cubic tungsten [Im3̄m, No. 229], in tension along [211], other stresses relaxed; DFT-PBEsol; true stress at 1% tensile strain 3.84 GPa; true stress at 2.5% tensile strain 9.14 GPa; true stress at 5% tensile strain 16.6 GPa; true stress at 7.5% tensile strain 22.6 GPa; true stress at 10% tensile strain 26.6 GPa; true stress at 12.5% tensile strain 29.5 GPa
CH₂CHCCH/IrSi(011), Si-terminated, axes b < a < c; rev-vdW-DF2; nearest surface Si distance from adsorbate C 1.90 angstrom; nearest surface Ir distance from adsorbate C 2.11 angstrom; intra-adsorbate C–H bond length 1.10 angstrom; longest C-C bond length in the adsorbate 1.51 angstrom
wurtzite AlN with Sc on 25% of the cation sites, with the dopants filling adjacent basal planes in turn, stress-free, Al36Sc12N48 cell, single domain; DFT (LDA); C11 331 GPa; C12 128 GPa; C13 126 GPa; C33 296 GPa; C44 65 GPa
tetragonal Zr₂Ni₂Sn [P4₂/mnm, No. 136], r2SCAN structure; DFT-HSE06; average Fermi velocity 3.24 ×10⁵ m/s
one palladium atom on an unsupported hexagonal BN monolayer with a 21.8° tilt boundary of five- and seven-membered rings, with N-N bonds; RPBE on r2SCAN+rVV10 geometries (remark: not checked against measurements); crossing barrier from the upper face to the lower face, with the landed adatom as initial state 2.75 eV; permeation barrier through the sheet from the lower side, relative to the adsorption site where the atom lands 2.76 eV
180° domain wall on (010) in polar orthorhombic (Pca21) HfO₂, with the tetragonal pattern reversed and the polar layers shifted by half a cell, at +2% biaxial strain across the polar axis; HSE06 on r2SCAN+rVV10 geometries (remark: not checked against measurements; the path didn't fully converge); rigid-wall hopping barrier for one step, O staying in its cation tetrahedron 250.8 mJ/m²
aqueous-phase H₂O₂/HCl oxidation of the Si–Si bond in a Si(SiH₃)(OH)₂-SiH₃ cluster representing silicon, 3 further explicit waters, etchant at 1 mol/L, its parts already together, multistep oxidation; ωB97M-V/SMD//B3LYP-D4 (remark: this method missed its lab check); electronic energy of the reactant complex relative to the isolated reactants -48.0 kJ mol⁻¹; electronic energy of TS1 (Si–O bond formation and H transfer) relative to the separated reactants 9.3 kJ mol⁻¹; E_elec rel. to isolated reactants (INT, adduct) 4.4 kJ mol⁻¹; electronic energy of the second transition state relative to the separated reactants (Si-O forms, Si-Si breaks, O-O breaks and H transfer) 35.0 kJ/mol; electronic energy of the product complex relative to the isolated reactants -605.2 kJ mol⁻¹
amorphous indium gallium zinc oxide with an atomic ratio of In:Ga:Zn = 3:1:1, In atom (bonded to 5 O; to 6 O without the defect; 3.14 Å from the defect) at an O vacancy (charge +2; the missing O was bonded to 2 In and 2 Zn; nearest metals Zn at 2.2 Å, Zn at 2.7 Å, In at 2.9 Å, Ga at 3.1 Å and Ga at 3.1 Å); DFT-r2SCAN (remark: not checked against measurements; a learned potential made the glass; without the cell's charged background, about 0.2 eV higher per unit of positive charge; with the core hole its sign may differ); initial-state In 1s core-level shift (CLS) from the mean In binding energy in the defect-free film 0.27 eV; In 1s binding energy shift in the initial-state approximation, relative to the same atom without the defect 0.44 eV
gas-phase dissociation SiCl4(NHMe2)⁻ → SiCl3(NHMe2)⁻ (as loosely held pieces) + Cl; ωB97M-V//ωB97X-D3(BJ) (remark: not checked against measurements); E_diss at 0 K 2.24 eV
rutile tin dioxide, Ta incorporated on the Sn sublattice, with the pure elements as reservoirs; DFT-HSE06 (remark: a hybrid suits this metal reservoir poorly; not checked against measurements); defect formation energy E^f for a mid-gap Fermi level -5.31 eV; preferred defect charge q with the electron chemical potential at mid-gap 1 e; defect formation energy ΔHD,q (q = +1, EF = EV) -6.75 eV
gas-phase ion-pair formation e⁻ + AlMe(Me-amd) → AlMe⁺ + Me-amd⁻ + e⁻, Me-amd: N,N'-dimethylacetamidinato; ωB97M-V//ωB97X-D3(BJ) (remark: not checked against measurements); thermodynamic threshold energy at 0 K 9.24 eV
gas-phase dissociative electron attachment e⁻ + Si(CH2SiMe3)(OMe)3 → Si(CH2SiMe3)(OMe)2 + OCH3⁻; ωB97M-V//ωB97X-D3(BJ) (remark: not checked against measurements); thermodynamic threshold energy at 0 K 3.80 eV
Si₀.₅Ge₀.₅(100)-2×1 with 1 ML of H (one on every dimer atom), Br atom (bonded to Si of the surface) of reacted Br2 (split into Br (on Ge) and Br (on Si)), coverage 0.82 per nm²; r2SCAN ΔSCF on r2SCAN+rVV10 geometries (remark: its lab check passed, but had no case like this; one random arrangement of the alloy; other products may be lower); bromine 3d5/2 ionisation energy referred to the adsorbate-free surface's vacuum level after calibration against a single measured line 74.03 eV
gas-phase reaction AlH2(NEtMe) → AlH(NEtMe) + H; CCSD(T)//PBE0-D3(BJ) (remark: not checked against measurements); enthalpy of bond dissociation at 298 K 360.4 kJ mol⁻¹
bare TiN(100), reaction W(CO)6 → W(CO)5* + CO*, 1.16 nm² cell, gas at 10 Pa; transition-state theory on r2SCAN+rVV10 (remark: this method missed its lab check on sticking probabilities); Arrhenius Ea of the reaction from the adsorbed state at 250 °C 0.56 eV; log10 of the attempt frequency for reaction from the adsorbed state in s⁻¹ at 250 °C 13.7; base-10 logarithm of the unimolecular rate constant from the adsorbed state in s⁻¹ at 250 °C 8.3; lg(k_rev/s⁻¹), T = 250 °C 7.1; log10 of the site-normalized forward reaction rate in s⁻¹ at 250 °C, treating the reaction as irreversible 4.1
intermediate species in the vapor-phase ligand exchange of Al(CH₃)₂Cl with Al(C₂H₅)₃ producing Al(C₂H₅)(CH₃)₂ and Al(C₂H₅)₂Cl, singlet, with both the old and the new bonds; ωB97X-D3(BJ); length of the Al–Cl bond that is cleaved in the reaction 2.29 angstrom; Al-Cl MBO (bond broken on reaction) 0.63; length of the Al–C bond that is cleaved in the reaction 2.13 angstrom; Al-C MBO (bond broken on reaction) 0.58; r_Al–C (bond formed during the reaction) 2.15 angstrom; Mayer bond order of the Al–C bond formed in the reaction 0.56
rutile TiO₂ with 1 Ti replaced by In and 1 by V in a supercell of 8 formula units, lowest arrangement found, stress-free, space group P1, the ideal rutile cell's axes a ≤ b; DFT (LDA) (remark: not checked against measurements; the cell is polar, so this may be a frozen ferroelectric's response; undoped rutile TiO2 comes out much too soft; includes local shifts around the defects); ionic polarisation using formal charges 15.4 μC/cm²
Li–Ne pair (neutral atoms, isolated), lowest electronic state found, classical scattering by the repulsive part of the potential, by centre-of-mass energy; scalar-relativistic LDA (remark: not checked against measurements); momentum-transfer cross section at 100 eV 1.15 Å²; momentum-transfer cross section at 300 eV 0.462 Å²; momentum-transfer cross section at 1000 eV 0.150 Å²; momentum-transfer cross section at 3000 eV 0.0454 Å²
Ga(NMe2)3 adsorbed on bare bixbyite In2O3(111), coverage 0.56 per nm², intact; r2SCAN+rVV10 (remark: the gap nearly closes, so it's sensitive to the cell and method); net QTAIM charge of the adsorbate 0.14 e; VL shift upon adsorption -0.53 eV
the reaction CH3C(CH)CH* → CH3C(C)CH* + H* on Al/Sc-terminated Al3Sc(111); rev-vdW-DF2 (remark: this method missed its lab check); ETS − EIS, with the adsorbed reactant as initial state 1.45 eV
Si(100)-(2×1) with the dangling bond of every dimer atom saturated by one Cl, C atom (in C3H6O2; bonded to 2 H and 2 C) of reacted EtCOOH (inserted into a surface Si-Si bond), coverage 0.85 per nm²; r2SCAN ΔSCF on r2SCAN+rVV10 geometries (remark: other products may be lower); carbon 1s ionisation energy referred to the adsorbate-free surface's vacuum level after calibration against a single measured line 290.19 eV
the gas-phase reaction WF6 + Si(NH2)3 → WF5 + SiF(NH2)3, second reactant: a molecular model of a K centre, which is a threefold Si with an unpaired electron; surface modeled: silicon nitride; collision theory for hard spheres 5 Å across (remark: not checked against measurements; no saddle was found, and the real rate may be far lower; the pair has a much lower bound form, so the molecule may stay on the site instead; the pair may be trapped as a complex); common logarithm of an upper bound on the second-order rate coefficient in cm³ molecule⁻¹ s⁻¹ at 100 °C in the infinite-pressure limit -9.5; common logarithm of an upper bound on the second-order rate coefficient in cm³ molecule⁻¹ s⁻¹ at 200 °C in the infinite-pressure limit -9.5; common logarithm of an upper bound on the second-order rate coefficient in cm³ molecule⁻¹ s⁻¹ at 300 °C in the infinite-pressure limit -9.5; common logarithm of an upper bound on the second-order rate coefficient in cm³ molecule⁻¹ s⁻¹ at 400 °C in the infinite-pressure limit -9.4
amorphous indium gallium zinc oxide with an atomic ratio of In:Ga:Zn = 5:1:6, Zn atom (neighbours O at 1.97, 1.98 and 2.12 Å; H at 1.60 Å; nearest metal Zn at 2.59 Å; 1.6 Å from the defect) at interstitial H (charge -1; as H on metal; nearest metals Zn at 1.6 Å, Zn at 1.7 Å, In at 2.7 Å, In at 3.4 Å and Ga at 3.6 Å); DFT-r2SCAN (remark: such values missed their lab check; a learned potential made the glass; usually not the lowest form at this charge; includes a lasting rearrangement of the glass); ⁶⁷Zn C_Q 29.4 MHz; quadrupolar asymmetry 0.56
CCHCHCC* → CCHCHC* + C* on Ir(211); optB88-vdW//rev-vdW-DF2 (remark: the same calculation in rev-vdW-DF2 missed its lab check; the barrier may be too low, as DFT didn't follow the whole path); ETS − EIS, with the adsorbed reactant as initial state 1.14 eV